{"formula": "TlInSe", "sg": "C2/m, no. 12", "case": "ε_biax = +1.5% in the (001) plane", "xc": "LDA", "computed band gap E_g [eV]": 0.00}
{"formula": "CaAu4In2", "sg": "I4/mmm", "xc": "WC", "computed band gap E_g [eV]": 0.00}
{"formula": "ordered IrI2.5Br0.5", "sg": "Cm, no. 8", "xc": "DD-r2SCANH+SOC", "computed band gap E_g [eV]": 2.40}
{"formula": "TaPt3", "sg": "Pm-3m, no. 221", "case": "ε_biax = -2% in the (110) plane", "xc": "HSE06", "computed band gap E_g [eV]": 0.00}